First-principles data

formula, space group, system, theory, result
hafnium titanium tungsten silicide (HfTiWSi₆), "P2, no. 3", -, HSE, density of states within about 0.2 eV of the Fermi level 0.198 states/eV per atom
Nb4AuZnC2, P-6m2, -, optB88-vdW, density of states within about 0.2 eV of the Fermi level 0.524 states/eV per atom
CoNiGeSi3, R3m, -0.8% uniaxial strain along [0001], LDA, density of states within about 0.2 eV of the Fermi level 0.194 states/eV per atom
Co-Cu compound Co₃Cu, "I4/mmm, no. 139", -, TM, density of states within about 0.2 eV of the Fermi level 1.045 states/eV per atom; mean Fermi velocity 2.859 10⁵ m/s; spin polarisation near the Fermi level -72.77 %; largest spin moment on one atom 1.817 μB
CaGeN, "P4/nmm, no. 129", -, WC, density of states within about 0.2 eV of the Fermi level 0.172 states/eV per atom
zirconium vanadium boride (Zr₂VB₄), "Immm, no. 71", +2.4% biaxial strain parallel to (001), optB88-vdW, "density of states within about 0.2 eV of the Fermi level 0.521 states/eV per atom; energy relative to the unstrained cell 14.19 meV/atom; mean in-plane stress, positive in tension 8.517 GPa"
Ta₂WCN₂, "Amm2, no. 38", -, SCAN, density of states within about 0.2 eV of the Fermi level 0.068 states/eV per atom
vanadium indium nitride (V₆In₂N), "Fm-3m, no. 225", -, r²SCAN-L, density of states within about 0.2 eV of the Fermi level 0.975 states/eV per atom
Mo-Pt-Ag compound Mo₄Pt₃Ag, "Cmm2, no. 35", -, vdW-DF-cx, density of states within about 0.2 eV of the Fermi level 0.684 states/eV per atom
W-Al compound W₂Al, "I4/mcm, no. 140", -, r²SCAN+rVV10, density of states within about 0.2 eV of the Fermi level 0.501 states/eV per atom
CuAl2-type Ta2Ni, I4/mcm, +1.5% biaxial strain in the (001) plane, r²SCAN, "density of states within about 0.2 eV of the Fermi level 0.870 states/eV per atom; energy relative to the unstrained cell 9.597 meV/atom; mean in-plane stress, positive in tension 6.478 GPa"
TiTaCN, "R-3m, no. 166", -, AM05, density of states within about 0.2 eV of the Fermi level 0.340 states/eV per atom
platinum copper silver antimonide (PtCuAgSb), "F-43m, no. 216", -, LAK, density of states within about 0.2 eV of the Fermi level 0.298 states/eV per atom; mean Fermi velocity 7.744 10⁵ m/s
ScCuSi, P-62m, on the lattice of ScRuSi, MS1, density of states within about 0.2 eV of the Fermi level 0.580 states/eV per atom
hafnium zirconium nitride (HfZr₂N₂), "Immm, no. 71", -, WC, density of states within about 0.2 eV of the Fermi level 0.474 states/eV per atom
Ti-Ta-Co compound Ti₄TaCo₃, "P4/mmm, no. 123", -, HSE, density of states within about 0.2 eV of the Fermi level 0.644 states/eV per atom